formula & functional & remark & ΔE$_{rxn}$ (electronic) [eV] & Δ$_{r}$G at 200 °C, p$_{i}$ = 1 bar for every gas [eV] & Δ$_{r}$G at 300 °C, p$_{i}$ = 1 bar for every gas [eV] & Δ$_{r}$G at 400 °C, p$_{i}$ = 1 bar for every gas [eV] \\
\hline
reaction Ta((CH3)3CN)(N(CH3)2)3(g) + 3/2 [Al(N(CH3)2)3]2(g) → Al3Ta(s) + CH3C(CH2)CH3(g) + 13/2 HN(CH3)2(g) + 9/2 CH3NCH2(g) + 2 HCN(g) + 3/2 H2(g) & rev-vdW-DF2 & this method missed its lab check, putting depositions too far uphill & 14.89 & 3.81 & 1.73 & -0.34 \\